Formula & Symmetry & Theory & Atomic volume [Å^3/atom] \\
\hline
HfTi2CuAu2Al3 & Amm2 & optB88-vdW & 16.8 \\
Nb4Al3 & P6/mmm, no. 191 & PBEsol & 16.5 \\